First-principles data

Mg3SeTe2 [Imm2] (+2.25% biaxial strain in the (010) plane, other dimensions held) was studied in CHGNet 0.3.0 (machine-learned potential), where its energy relative to the unstrained cell equals 9.107 meV/atom and its mean in-plane stress, positive in tension equals 1.946 GPa.
GeBr4 [P-43m] (+4.5% biaxial strain in the (001) plane, other dimensions held) was studied in rev-vdW-DF2, where its energy relative to the unstrained cell equals 3.923 meV/atom and its mean in-plane stress, positive in tension equals 0.374 GPa.
Within DFT (PBEsol), O9 Pb3 Sn1 Ti2 [P4mm] (-1% (001) biaxial strain) is found to have an energy relative to the unstrained cell of 0.392 meV/atom and a mean in-plane stress, positive in tension of -0.586 GPa.
Within PBE+D3(BJ), 2H-tungsten diselenide [P63/mmc] (uniaxially strained by +1.6% along [1-100], zero transverse strain) is found to have an energy relative to the unstrained cell of 2.894 meV/atom and a uniaxial stress, positive in tension of 3.070 GPa.
Ag3 Cu3 Sn2 [P4mm] (-4.5% (001) biaxial strain) was studied in MACE-MPA-0 (machine-learned potential), where its energy relative to the unstrained cell equals 9.488 meV/atom and its mean in-plane stress, positive in tension equals -1.628 GPa.
Within DFT (PBE), Mg3Hg3Se5S [Cm] (+1.5% biaxial strain in the (001) plane, other dimensions held) is found to have an energy relative to the unstrained cell of 4.019 meV/atom and a mean in-plane stress, positive in tension of 1.508 GPa.
Within PET-OMAD-S+D3(BJ) (machine-learned potential), Hf3ZrO8 [Amm2] (+1.6% biaxial strain in the (100) plane) is found to have an energy relative to the unstrained cell of 5.177 meV/atom and a mean in-plane stress, positive in tension of 4.624 GPa.
cuprite copper(I) oxide (uniaxially strained by -1% along [110]) was studied in MACE-MPA-0 (machine-learned potential), where its energy relative to the unstrained cell equals 0.095 meV/atom and its uniaxial stress, positive in tension equals -0.225 GPa.
MnFe4Co3 [Cmm2] (-1.5% biaxial strain in the (001) plane) was studied in MACE-MPA-0 (machine-learned potential), where its energy relative to the unstrained cell equals 5.558 meV/atom and its mean in-plane stress, positive in tension equals -5.271 GPa.
pyrite-type tin dioxide [Pa-3] (-1% (111) biaxial strain) was studied in CHGNet 0.3.0 (machine-learned potential), where its energy relative to the unstrained cell equals 2.047 meV/atom and its mean in-plane stress, positive in tension equals -3.091 GPa.
WS2 (tungsten disulfide) [P63/mmc] ((0001) in-plane biaxial strain of +2.4%, no out-of-plane cell relaxation) was studied in PET-MAD-S 1.6+D3(BJ) (machine-learned potential), where its energy relative to the unstrained cell equals 21.39 meV/atom and its mean in-plane stress, positive in tension equals 7.680 GPa.
Within DFT (PBE), Hf1 O6 Sn1 Zn2 [R3] (+1.6% (11-20) biaxial strain) is found to have an energy relative to the unstrained cell of 4.901 meV/atom and a mean in-plane stress, positive in tension of 4.045 GPa.
Pb2TiSnO6 [Fm-3m] (+2% uniaxial strain along [110], other dimensions held) was studied in BLYP, where its energy relative to the unstrained cell equals 2.582 meV/atom and its uniaxial stress, positive in tension equals 2.981 GPa.
ordered Al0.25Ga0.75Sb [P-43m] (uniaxially strained by +1.2% along [111]) was studied in PET-MAD-S 1.6+D3(BJ) (machine-learned potential), where its energy relative to the unstrained cell equals 1.229 meV/atom and its uniaxial stress, positive in tension equals 1.102 GPa.
Within rigid-ion Morse (force field), Ba2 O9 Sr1 Ti3 [Pm] (+0.8% (001) biaxial strain) (remark: doubtful) is found to have an energy relative to the unstrained cell of 1.108 meV/atom and a mean in-plane stress, positive in tension of 1.723 GPa.
Within DFT (PBEsol), ordered Cd0.875Hg0.125S [Cm] (-2% (010) biaxial strain) is found to have an energy relative to the unstrained cell of 5.079 meV/atom and a mean in-plane stress, positive in tension of -1.461 GPa.